| crystal | system | functional | remark | core-level In 3d binding-energy shift (relative to its element's mean in the defect-free film) [eV] |
|---|---|---|---|---|
| amorphous In-Ga oxide (In:Ga = 2:1) | In atom (neighbours O at 2.08, 2.10, 2.20 and 2.25 Å; H at 1.79 Å; nearest metal In at 3.17 Å; 1.79 Å from the defect) at interstitial H (charge -1; as H on metal; nearest metals In at 1.8 Å, In at 2.3 Å, Ga at 2.5 Å, In at 3.2 Å and Ga at 3.5 Å) | LAK ΔSCF on r²SCAN geometries | not checked against measurements; a learned potential made the glass; usually not the lowest form at this charge; without the cell's charged background, about 0.2 eV higher per unit of positive charge | -0.61 |